First-principles data

Ir(111), with a quarter layer of O in fcc hollows (2×2), C atom (bonded to 2 H and O, and to Ir of the surface) of intact adsorbed HCHO, coverage 0.98 per nm²
functional: RPBE ΔSCF on r²SCAN+rVV10 geometries
remark: at best metastable, as a reacted form is lower
core-level C 1s binding energy (from the Fermi level, calibrated to one measured line): 284.35 eV

(V_O + 2H) defect near the interface of SiO2 on the polar surfaces of GaN, 0.7 Å into the amorphous SiO2 from interface 1, the Ga face, (0001), of GaN against SiO2
functional: HISS
remark: one site in one model; the same calculation in HSE06 missed its lab check
transition level above valence band of GaN (+2/0): 2.30 eV

aqueous [Hf(C8H4O4)(OH)2(H2O)3], distorted pentagonal bipyramidal, singlet, ligand bound by 2 carboxyl O; ligand, in any protonation state: phthalate
functional: ωB97M-V/SMD//B3LYP-D4 with no outer waters
intrinsic atomic orbital charge on Hf: 1.72 e
intrinsic atomic orbital charge on the phthalate ligand: -1.26 e
mean intrinsic atomic orbital charge per water ligand: 0.17 e
mean intrinsic atomic orbital charge per hydroxide ligand: -0.48 e
intrinsic atomic orbital charge on the most positive H: 0.437 e

decomposition of surface-bound N2O to surface-bound N2 and O on Mo(110) with 10.7 coadsorbed CO per nm², 1.12 nm² cell
functional: rev-vdW-DF2
remark: the layer rearranges into a higher form than its reference, and a lower one may exist
N-O distance in the transition state (breaking bond): 1.65 Å
magnitude of the transition state's imaginary frequency (rigid slab): 389 cm-1
net Bader charge on the adsorbate in the transition state: -1.47 e
zero-point correction to the forward barrier: -0.03 eV

indium zinc oxide (amorphous, 1 In per 1 Zn), In atom (bonded to 5 O; 3.02 Å from the defect) at interstitial H (charge -1; as a hydroxyl; nearest metals Zn at 2.3 Å, In at 2.5 Å, Zn at 2.5 Å, Zn at 2.7 Å and In at 3.0 Å)
functional: DFT (r2SCAN)
remark: such values missed their lab check, which had only other elements; a learned potential made the glass; it may ionize in a larger cell; metals trap two of the electrons, and in HSE06 such forms are almost never as stable as charge +1; includes a lasting rearrangement of the glass; the sign means little, as η is near 1
quadrupole coupling C_Q of ¹¹⁵In: 255 MHz
field-gradient asymmetry η: 1

CH3CCH on Al/Cu-terminated η2-CuAl(001) (axis setting b < c < a)
functional: detailed balance with unit sticking on r²SCAN+rVV10//rev-vdW-DF2
remark: the same calculation in rev-vdW-DF2 missed its lab check on binding energies
log10 of the desorption rate constant in s⁻¹ (200 °C): -3.0
log10 of the desorption rate constant in s⁻¹ (300 °C): 0.5
log10 of the desorption rate constant in s⁻¹ (400 °C): 2.9

bare anatase TiO2(001), recoil ejection of O from the surface, kick along the outward normal to the O atom, which has 3 O-Ti bonds to the surface and lies 0.92 Å below the highest atom, 1.28 nm² cell at 0 K
functional: r²SCAN molecular dynamics
remark: not checked against measurements
threshold recoil energy: 11.0 eV
ratio of the threshold recoil energy to the frozen-atom removal energy: 1.29

ordered GeSe0.75S0.25 [P-1], point defect Sc_{Ge}, an ordered alloy, on the 2i site with 1 S + 2 Se neighbours at a mean 2.53 Å, with the pure elements as reservoirs
functional: rev-vdW-DF2 with HSE06 band edges
remark: not checked against measurements
formation energy with Fermi level in mid gap: -2.39 eV
most stable charge with Fermi level in mid gap: 1 e

gallium zinc oxide (amorphous, 1 Ga per 1 Zn), O atom (bonded to 2 Ga and 1 Zn; 2.64 Å from the defect) at an O vacancy (charge +2; the missing O was bonded to 2 Ga and 1 Zn; nearest metals Ga at 1.7 Å, Ga at 2.0 Å, Zn at 2.3 Å, Ga at 2.6 Å and Ga at 2.7 Å)
functional: DFT (r2SCAN)
remark: not checked against measurements; a learned potential made the glass; without the cell's charged background, about 0.2 eV higher per unit of positive charge; with the core hole its sign may differ
initial-state O 1s binding-energy shift (relative to its element's mean in the defect-free film): 0.46 eV
initial-state O 1s binding-energy shift (relative to the same atom without the defect): 0.30 eV

gallium zinc oxide (amorphous, 5 Ga per 1 Zn), O atom (neighbours Ga at 1.82 Å (which has 4 O), Zn at 1.95 Å (4 O), Ga at 2.01 Å (4 O); 2.88 Å from the defect) at an O vacancy (charge 0; the missing O was bonded to 3 Ga; nearest metals Ga at 1.5 Å, Ga at 1.5 Å, Ga at 2.0 Å, Ga at 3.2 Å and Zn at 3.3 Å), 1 eV broadening, energy scale calibrated to ZnO's measured peak
functional: r²SCAN with half a core hole
remark: such values missed their lab check; a learned potential made the glass
onset of the O K-edge absorption (where the cross-section reaches 0.25 Mb): 531.78 eV
centroid of the O K-edge absorption (over 528 to 548 eV): 538.59 eV
peak energy of the O K-edge absorption (1st of 2 peaks): 535.7 eV
peak energy of the O K-edge absorption (2nd of 2 peaks): 538.9 eV

substitutional Ti on Ir sites at the IrAl(110)/O-terminated α-quartz SiO2(0001) coincidence interface, one solute atom per 1.27 nm², matched at 10:6 surface cells, rotated by 0°, SiO2 strained by 1.4% and -0.6%
functional: RPBE
remark: the same calculation in r2SCAN missed its lab check; an idealized interface, with no sites tried inside the SiO2; the partner has distorted; the conductor would break within itself first; the fracture surfaces are metastable; the bare oxygen-rich face may have a lower form
Rice-Wang change in the work of separation per solute atom (negative if embrittling) (solute on the IrAl fracture surface): 0.90 eV

RhCp(CO)2 adsorbed on Rh(211) precovered with 7.9 NH per nm², 1.78 nm² cell
functional: rev-vdW-DF2
remark: an adsorbate's ring lies on the surface, and has nearly left its metal
shortest bond from adsorbate Rh to surface Rh: 2.62 Å
shortest bond from adsorbate C to surface Rh: 1.97 Å
longest Rh-C bond length within the adsorbate: 2.36 Å
Rh-H bond length within the adsorbate: 1.87 Å
C-H bond length within the adsorbate: 1.16 Å
longest C-C bond length within the adsorbate: 1.49 Å

CuAl2 [I4/mcm], free-standing 1.1 nm thick (100) film, 11 atomic layers, both faces Al-terminated and cut 1.09 Å above the next Al layer, with 3.5 Cl atoms/nm² adsorbed in an ordered layer on the top face
functional: RPBE on rescaled r²SCAN geometries
remark: this method missed its lab check on elements' work functions; partly reconstructed from the ideal cut
work function (mean of the top and bottom faces): 4.75 eV

HfZrO4 [Pc], Sc on Hf's site next to Y on Hf's site, polar orthorhombic phase, Hf and Zr in alternate (001) planes, charge -1, spin 1/2, about C1 symmetry, nucleus: Zr with 7 O at 2.04 to 2.24 Å, 2.14 Å from the atom with the most spin
functional: PBEsol on HSE06 geometries
remark: this charge is never the stable one; the isotropic part lacks core polarization
axial ⁹¹Zr hyperfine coupling b (A∥ = a + 2b): 0.29 MHz

surface reaction SiHN(CH3)2_ads → SiN(CH3)2_ads + H_ads on NiSi(010) terminated by both Ni and Si atoms (axis convention b < a < c)
functional: optB88-vdW//rev-vdW-DF2
remark: not checked against measurements
reaction energy (each species adsorbed separately): 0.01 eV

cubic diamond (carbon), B_{C}–N_{C}, charge -1, spin 1/2, about Cs symmetry, nucleus: C with 4 C at 1.53 to 1.55 Å, 2.36 Å from the atom with the most spin, mean of 2 alike
functional: r²SCAN on HSE06 geometries
remark: in a test radical the isotropic part was over 25% off the all-electron value
isotropic ¹³C hyperfine coupling a: 39.2 MHz
axial ¹³C hyperfine coupling b (A∥ = a + 2b): 2.64 MHz